Simulation summary

- TiSi/diamond(111): r²SCAN with HSE06 band edges (remark: this method failed its lab check) electron barrier 3.91 eV, hole barrier 1.39 eV
- PdGe on 4H-SiC(0001): r²SCAN with HSE06 band edges (remark: this method failed its lab check) electron barrier 1.67 eV, hole barrier 1.47 eV
- Si1−xGex (x = 0.78125)/Si1−xGex (x = 0.65625) heterostructure, coherently strained to (001)-oriented Si0.34375Ge0.65625: HSE06 with spin–orbit coupling electron barrier from the first layer into the second -0.094 eV, hole barrier from the first layer into the second 0.126 eV, computed first layer's gap 0.905 eV, computed second layer's gap 0.937 eV
- AgGaS2(101) (I-42d)/Pr2O3(100) (Ia-3) junction: r²SCAN+rVV10 with HSE06 band edges (remark: 4f levels left out) valence offset (film less substrate) 1.07 eV, conduction offset (film less substrate) -1.70 eV